First-principles data

additional He atom in a-Ru50Ta50, in one cell, at the most stable site, with nearby atoms Ta 1.96, Ru 2.42, Ru 2.56 Å away; r²SCAN (remark: a learned potential made the glass); lowest of the three He vibrational frequencies with host atoms fixed 371 cm^-1; partial-Hessian vibrational frequency (only the He atom displaced, middle of three modes) 461 cm^-1; ν_max of the three He modes (host fixed) 556 cm^-1